Simulation summary

crystal & symmetry & method & V/N [Å3/atom] \\
\hline
Ca$_{2}$ZnTe$_{3}$ & P6$_{3}$22, no. 182 & r2SCAN & 30.0 \\